Computed values

Experimentally, undoped Mg2SiO4 (forsterite, Pnma) has an optical gap of 7.5 eV (single crystal, onset of absorption, possibly excitonic, band gap may be higher, optical transmission).
Q: What does PBE0 give for the point defect As_Mg in magnesium orthosilicate (Mg2SiO4) (I4_1/amd) (on 1 of 8 sublattice sites) (remark: doubtful)?
A: The calculated largest gap near E_F is 2.406 eV.

Q: What does HSE06 give for Cu8Pt (I4/mmm)?
A: The mean density of states in a window of roughly ±0.2 eV centred on E_F is 0.213 states/eV per atom.

Task: estimate the r2SCAN result for a (110)-oriented film of Zn4Ag3Pt (approximately 8 Å thick, with Au on the outermost Ag sites).
Answer: E_vac − E_F 4.72 eV

Task: estimate the HISS result for the (110) surface of V5Mo3 (P4/mmm) (8.5 Å film).
Answer: calculated band gap 0.00 eV

Q: What does rev-vdW-DF2 give for the point defect Al_In in ordered CuIn0.5Ga0.5Te2 (I-42m) (on 1 of 4 sublattice sites) (remark: doubtful: it includes the strain energy of another functional's geometry)?
A: The substitution energy is -0.32 eV.

Q: What does r2SCAN give for ScRbGeBr6 (P312) (remark: doubtful)?
A: The direction-averaged hole mass m_h (harmonic mean) is 6.078 mₑ.

Q: What does WC give for ordered Cd0.6Zn0.4Te0.8Se0.2 (Cm)?
A: The formation energy per atom is -0.34 eV per atom.

Task: estimate the HSE06 result for CuPd2Pt3 (P-3m1).
Answer: calculated band gap 0.00 eV

Task: estimate the r2SCAN+SOC result for the neutral point defect Ga_Ca in Ga2Pt2Ca (P4/nmm) (30-atom cell, chemical potentials of the pure elements) (remark: doubtful: it includes the strain energy of another functional's geometry).
Answer: defect formation energy 2.79 eV

Q: What does r2SCAN+rVV10 give for a (100)-oriented Sr2ZnPBi surface (Cmc2_1) (t_film = 8.8 Å)?
A: The E_vac − E_CBM is 2.79 eV.

Task: estimate the PBEsol result for FeNaSO4F (P-1).
Answer: largest local spin magnetic moment μ_spin 3.376 Bohr magnetons

Task: estimate the r2SCAN+rVV10 result for the neutral point defect Ru_Co (next to 7 Si) in Co5Ru3Si8 (R3) (supercell of 32 atoms).
Answer: mean density of states in a window of roughly ±0.4 eV centred on E_F 0.248 states/eV per atom, spin polarization near E_F -20.66 %, total spin magnetic moment of the cell 7.003 Bohr magnetons and largest local spin magnetic moment μ_spin 0.975 Bohr magnetons

Task: estimate the PET-MAD-S 1.6+D3(BJ) (machine-learned potential) result for a two-dimensional crystal of β-arsenic telluride (2-layer slab).
Answer: cleavage energy 0.39 J/m2

Q: What does r2SCAN give for CuRuNb (I4mm)?
A: The mean density of states in a window of roughly ±0.2 eV centred on E_F is 0.624 states/eV per atom and the mean carrier speed at the Fermi energy is 2.089 10⁵ m/s.

Task: estimate the PET-OMat-S+D3(BJ) (machine-learned potential) result for ordered RuAl0.5Ga1.5 (C2).
Answer: volume per atom 13.9 Å3/atom

Q: What does HSEsol give for Sr substituting for Y (15-fold site) in Y5Sn3 (P63/mcm) (1 in 20)?
A: The mean density of states in a window of roughly ±0.4 eV centred on E_F is 0.463 states/eV per atom.